Simulation summary

PBEsol gives CuIn2 in Amm2 (at 0.5 GPa) a longest distance from In to its first shell of neighbours of 3.293 Å and a change in volume of -0.893 %.
PBE predicts that YInSc2Al2N6 in C2 (-1.6% uniaxial strain along [010]) has a longest distance from In to its first shell of neighbours of 2.356 Å and a mean transverse strain of 0.402 %.
PBE predicts that InAlPAs in Pmm2 has a longest distance from In to its first shell of neighbours of 2.634 Å.
PBEsol gives In3Ga in Cmmm (at 1 GPa) a longest distance from In to its first shell of neighbours of 3.343 Å and a change in volume of -1.971 %.
PBE predicts that SrGa2In2 in Imm2 (biaxially strained by -0.8% in the (010) plane) has a longest distance from In to its first shell of neighbours of 2.924 Å and a strain normal to the (010) plane of 0.789 %.
PBE gives In3P2As in C222 (+1% axial strain in the [010] direction) a longest distance from In to its first shell of neighbours of 2.660 Å and a mean transverse strain of -0.338 %.
r2SCAN gives InAu3O2 in Pmma (+2.25% axial strain in the [001] direction) a longest distance from In to its first shell of neighbours of 2.388 Å and a mean transverse strain of -0.908 %.
PBE predicts that InGaPSb in Pmm2 (biaxially strained by -0.8% in the (001) plane) has a longest distance from In to its first shell of neighbours of 2.797 Å and a strain normal to the (001) plane of 0.764 %.
PBE gives AuInO3 in C2/c a longest distance from In to its first shell of neighbours of 2.393 Å.
PBE predicts that InGaAl4N6 in Cm (biaxially strained by -2% in the (010) plane) has a longest distance from In to its first shell of neighbours of 2.137 Å and a strain normal to the (010) plane of 1.417 %.
rVV10 gives In2ClI in Amm2 (biaxially strained by +2.4% in the (001) plane) a longest distance from In to its first shell of neighbours of 3.762 Å and a strain normal to the (001) plane of -1.480 %.
r2SCAN predicts that Sc2In2AlN5 in C2/m (+0.75% axial strain in the [010] direction) has a longest distance from In to its first shell of neighbours of 2.402 Å and a mean transverse strain of -0.157 %.